First-principles data

Task: estimate the DFT (r2SCAN) result for Al at the coincidence interface of Ru(0001) with N-terminated WC-type TaN(0001) (substituting on the most compressed Ru site, one solute atom per 1.01 nm², matched at 16:13 surface cells, rotated by 13.9°, TaN strained by 2.2% and 2.2%) (remark: not checked against measurements; an idealized interface, with no sites tried inside the TaN).
Answer: segregation energy relative to a substitutional site in bulk Ru (negative = favorable segregation) -0.83 eV